Computed values

rhombohedral Lu3Y2P4 (space group R-3m) | r2SCAN+rVV10 | formation energy per atom: -1.6 eV atom⁻¹